Calculated properties

Compound	Symmetry	System	Functional	Remark	Hole mass (harmonic mean over directions) [m_e]
Zn4TeSSe2	P3m1	-1% biaxial strain in the (0001) plane	LDA	doubtful: the gap is so narrow that the bands may be inverted	0.255
monoclinic YbYH2O4	Pm	lattice parameters set to LaYH2O4 values	GGA-PBEsol	doubtful	1.534
trigonal InGaAlN3	P3m1	-	PW91	doubtful	0.358
trigonal BSc2N3	P3m1	-	GGA-PBE	-	2.301
rhombohedral Mg2SnHfO6	R3	-	GGA-PBEsol	-	1.852
AlBN2	P3m1	-	r²SCAN	-	0.835
tetragonal TiOF2 (titanyl fluoride)	P4/mmm	-	LDA	-	0.556
monoclinic ordered Ge0.25Si0.75	Cm	+1% [100] uniaxial strain, lateral dimensions fixed	LDA	-	0.180